Simulation summary

compound  symmetry  system  functional  result
FLuO3Se  P-1, #2  -0.5% biaxial strain in the (001) plane  DFT-HSE06  mean atomic volume 16.1 Å³ per atom
AsIrS  Pmn2_1, #31  -  DFT-PBEsol  hole effective mass (harmonic mean over directions) 0.442 m_e; modulus of rigidity (Hill average) 101.8 GPa; Hill-averaged Young's modulus 256.9 GPa; median photon energy hν for optical transitions 4.000 eV; Voigt-Reuss-Hill Poisson ratio ν_VRH 0.262